{"formula": "a Ga vacancy near the interface of Si3N4 on the polar faces of Al0.25Ga0.75N", "case": "3.2 Å into the Al0.25Ga0.75N from interface 1, the metal face, (0001), of Al0.25Ga0.75N against Si3N4, at a site bonded to 4 N", "xc": "HISS", "remark": "one site in one model; a broken-symmetry spin state; the same calculation in HSE06 missed its lab check", "Hubbard U of the defect level, U_eff, with q = 0 as the middle charge state [eV]": 0.59}
{"formula": "O vacancy near the interface of SiO2 on polar Al0.25Ga0.75N surfaces", "case": "a-SiO2, 1.0 Å from interface 1 on metal-polar Al0.25Ga0.75N(0001), 1 Al + 1 Si nearest neighbours", "xc": "TASK", "remark": "one site in one model; includes a wider rearrangement of the stack; the same calculation in HSE06 missed its lab check", "Hubbard U of the defect level, U_eff, with q = +1 as the middle charge state [eV]": -0.67}
{"formula": "interstitial O near the interface of SiO2 on Si(111)", "case": "0.7 Å into the Si from interface 1, bonded to 2 Si at charge 0, bonded to 2 Si at charge -2", "xc": "HSE06 hybrid DFT", "remark": "one site in one model; its rebonding leaves an atom further out short of a bond; this method missed its lab check", "Hubbard U of the defect level, U_eff, with q = -1 as the middle charge state [eV]": -2.24}
{"formula": "interstitial O in amorphous InGaZnO4 (cooled at 270 K/ps)", "case": "at a site where it rests at charge 0 as a peroxide ion, with O bonded to Zn at 1.94 Å, Zn at 1.98 Å, and O bonded to Zn at 1.93 Å, In at 2.15 Å", "xc": "DD-PBE0", "remark": "a learned potential made the glass; not checked against measurements, and a related check on crystals missed; a single hole may be bound too weakly; one site in one model; includes a lasting rearrangement of the glass", "effective correlation energy U [eV]": -0.35}
{"formula": "O_i near the SiO2/Si3N4 interface", "case": "within amorphous Si3N4, 1.4 Å off interface 2, attached to 2 Si in charge state q = +2, to 2 Si in charge state q = -2", "xc": "TASK", "remark": "one site in one model; includes a wider rearrangement of the stack; its depth differs with its charge; the same calculation in HSE06 missed its lab check", "Hubbard U of the defect level, U_eff, with q = 0 as the middle charge state [eV]": 0.10}
{"formula": "O vacancy in the interface region of SiO2 on relaxed Si0.5Ge0.5(001)", "case": "z = 3.1 Å into a-SiO2 (z = 0 at interface 1), bonding neighbors: 2 Si", "xc": "HSE06 hybrid DFT", "remark": "one site in one model; not converged with the cell's size; this method missed its lab check", "Hubbard U of the defect level, U_eff, with q = +1 as the middle charge state [eV]": -1.99}
{"formula": "oxygen interstitial (O_i) in amorphous In-Ga oxide with In:Ga = 1:5", "case": "at a site where it rests at charge 0 as a peroxide ion, with O bonded to Ga at 1.86 Å, Ga at 2.35 Å, and O bonded to Ga at 2.04 Å, Ga at 2.19 Å, In at 2.32 Å", "xc": "HSE06 (relaxed in HSE06)", "remark": "a learned potential made the glass; not checked against measurements, and a related check on crystals missed; one site in one model; includes a lasting rearrangement of the glass", "effective correlation energy U [eV]": -0.91}
{"formula": "interstitial H near the interface of SiO2 on relaxed Si0.25Ge0.75(001)", "case": "2.8 Å deep in the amorphous SiO2 measured from interface #2, number of bonds: 1 to Ge for charge +1 e, 1 to H for charge -1 e", "xc": "HSE06 hybrid DFT", "remark": "one site in one model; the defect moves or rebonds away from this site; its depth differs with its charge; this method missed its lab check", "Hubbard U of the defect level, U_eff, with q = 0 as the middle charge state [eV]": 0.13}
{"formula": "N vacancy close to the Si(001)/Si2N2O interface", "case": "z = 3.3 Å into a-Si2N2O (z = 0 at interface 1), bonding neighbors: 3 Si", "xc": "TASK", "remark": "one site in one model; the same calculation in HSE06 missed its lab check", "Hubbard U of the defect level, U_eff, with q = 0 as the middle charge state [eV]": 0.94}
{"formula": "N vacancy close to the GaN(0001)/Al2SiO5 interface", "case": "depth 6.1 Å in GaN, interface 2 = N-polar (000-1) GaN meeting Al2SiO5, 4 Ga nearest neighbours", "xc": "HISS", "remark": "one site in one model; not converged with the cell's size; an unsure charge correction; the same calculation in HSE06 missed its lab check", "Hubbard U of the defect level, U_eff, with q = +2 as the middle charge state [eV]": -0.25}
{"formula": "As vacancy near the interface of Al2O3 on an As-terminated GaAs(001) surface", "case": "9.4 Å into the GaAs from interface 1, the upper As-terminated (001) face of GaAs against Al2O3, at a site bonded to 4 Ga", "xc": "r2SCAN meta-GGA", "remark": "one site in one model; the defect moves or rebonds away from this site; not converged with the cell's size; the same calculation in HSE06 missed its lab check", "Hubbard U of the defect level, U_eff, with q = -1 as the middle charge state [eV]": 0.39, "Hubbard U of the defect level, U_eff, with q = -2 as the middle charge state [eV]": -0.37}
{"formula": "H interstitial near the o-Hf0.5Zr0.5O2(100)/a-Al2O3 interface", "case": "1.4 Å into the orthorhombic Hf0.5Zr0.5O2 from interface 1, bonded to 1 O + 1 Zr at charge +1, bonded to 2 Hf + 1 Zr at charge -2", "xc": "r2SCAN meta-GGA", "remark": "one site in one model; the H stays a proton, with its electrons on the stack's own atoms; the same calculation in HSE06 missed its lab check", "Hubbard U of the defect level, U_eff, with q = 0 as the middle charge state [eV]": -2.63, "Hubbard U of the defect level, U_eff, with q = -1 as the middle charge state [eV]": 3.19}
{"formula": "H interstitial near the amorphous Al2O3/bixbyite In2O3(001) interface", "case": "0.6 Å deep in the amorphous Al2O3 measured from interface #2, number of bonds: 1 to O for charge +1 e, 2 to Al for charge -1 e", "xc": "HISS", "remark": "one site in one model; its depth differs with its charge; the same calculation in HSE06 missed its lab check", "Hubbard U of the defect level, U_eff, with q = 0 as the middle charge state [eV]": -3.68}
{"formula": "interstitial O atom in the vicinity of the a-ZrO2/a-Al2O3 interface", "case": "within amorphous ZrO2, 5.3 Å off interface 1, attached to 3 Zr in charge state q = +2, to 3 Zr in charge state q = -2", "xc": "TASK", "remark": "one site in one model; not converged with the cell's size; its depth differs with its charge; the same calculation in HSE06 missed its lab check", "Hubbard U of the defect level, U_eff, with q = -1 as the middle charge state [eV]": -0.02}
{"formula": "Ga on Si's site near the interface of amorphous SiO2 on amorphous InGaZnO4 (model 2)", "case": "2.8 Å into the amorphous SiO2 from interface 1, at a site bonded to 4 O", "xc": "HSE06 hybrid DFT", "remark": "one site in one model; involves a charge at which the stack's own anions bond to each other; this method missed its lab check", "Hubbard U of the defect level, U_eff, with q = 0 as the middle charge state [eV]": -0.13}
{"formula": "interstitial O near the interfaces of HfO2 on an interfacial SiO2 layer on Si(001)", "case": "0.8 Å from interface 1 into the Si, upper Si(001)–SiO2 interface, q = 0: bonded to 2 Si, q = -2: bonded to 2 Si", "xc": "HISS", "remark": "one site in one model; the defect moves or rebonds away from this site; not converged with the cell's size; its depth differs with its charge; the same calculation in HSE06 missed its lab check", "Hubbard U of the defect level, U_eff, with q = -1 as the middle charge state [eV]": -9.53}